r2SCAN predicts that YBiO$_{4}$ (space group C2/c, monoclinic) (remark: without LO-TO splitting) has a highest zone-center phonon frequency of 641 cm-1. LDA predicts that TaPt (space group P4/mmm) has a formation energy of -0.68 eV/atom. PBEsol predicts that SnPb$_{5}$SiO$_{8}$ (space group Imm2, orthorhombic) has a volume of 19.4 Å³/atom. sX-LDA predicts that B-Nb$_{2}$O$_{5}$ (space group C2/c, monoclinic) has a theoretical band gap of 3.92 eV. As measured, Nb2O5 (phase not stated) has a band gap of 3.48 eV. PBEsol predicts that Na$_{2}$CuGaF$_{6}$ (space group C2/m, monoclinic) has a mean electronic relative permittivity of 2.182, a long-wavelength refractive index (mean over directions) of 1.477 and a lowest optical phonon at the zone centre (negative if imaginary) of 18.28 cm⁻¹. rev-vdW-DF2 predicts that FeCoNi$_{4}$ (space group Pmm2, orthorhombic) has a density of states within about 0.4 eV of the Fermi level of 1.177 states/eV per atom, a spin polarisation near the Fermi level of -55.93 % and a largest spin moment on one atom of 2.613 μB. SevenNet-0 (machine-learned potential) gives LiCu$_{2}$SbS$_{4}$ (space group I$\bar{4}$2m, tetragonal) (cell parameters taken from LiCu$_{2}$BiS$_{4}$) a lowest optical phonon at the zone centre (negative if imaginary) of 67.12 cm⁻¹. MS0 gives TiIrAgGa (space group F$\bar{4}$3m, cubic) a formation energy of -0.44 eV/atom. r²SCAN+SOC predicts that NiAs-type CrSe (remark: not the ground state) has a net magnetic moment of 2.00 μB/atom. PET-OMAD-S (machine-learned potential) gives BaCaAuGa (space group R3m, rhombohedral) a formation energy of -0.52 eV/atom. MACE-MPA-0 (machine-learned potential) gives Hf$_{2}$Ti$_{2}$CN$_{3}$ (space group Cmmm, orthorhombic) a lowest optical phonon at the zone centre (negative if imaginary) of 88.39 cm⁻¹. BLYP predicts that K$_{2}$PdO$_{2}$ (space group Cmc2$_{1}$, orthorhombic) has a hole mass (harmonic mean over directions) of 2.631 m_e.